{"formula": "Hg2Sn2STe3", "sg": "Pmmm", "xc": "GGA-PBEsol", "calculated bandgap energy [eV]": 0.0}